Computed values

monoclinic Ti₃W (P2₁/m, no. 11), (012) surface, Ti₃W-terminated, with Ti₃W beneath
functional: r2SCAN
tensile surface stress τ averaged over in-plane directions: 1.6 N/m

cubic Fe₃Al (Fm-3m, no. 225), (111) surface, terminated by half a layer of Fe, with Fe and Al beneath
functional: r2SCAN
tensile surface stress τ averaged over in-plane directions: 0.1 N/m

SrB6 (Pm-3m), (111) surface, ending in 3 B over Sr
functional: r2SCAN
tensile surface stress τ averaged over in-plane directions: 0.2 N/m

Sc2Pt (Pnma), (101) surface, ending in Pt over Sc
functional: r2SCAN
tensile surface stress τ averaged over in-plane directions: 1.0 N/m

orthorhombic Tm₂Pt (Pnma, no. 62), (100) surface, Tm-terminated, with Tm and Pt beneath
functional: r2SCAN
tensile surface stress τ averaged over in-plane directions: 2.2 N/m

orthorhombic Hf₃Fe₂Si₃ (Cmcm, no. 63), (021) surface, HfFe-terminated, with Si beneath
functional: r2SCAN
tensile surface stress τ averaged over in-plane directions: 1.6 N/m

tetragonal LaIr₂SnP (P4/nmm, no. 129), (101) surface, La-terminated, with IrP beneath
functional: r2SCAN
tensile surface stress τ averaged over in-plane directions: -0.8 N/m

orthorhombic LiSr₂Si₃ (Fddd, no. 70), (001) surface, terminated by half a layer of Sr, with LiSi₃ beneath
functional: r2SCAN
tensile surface stress τ averaged over in-plane directions: -0.4 N/m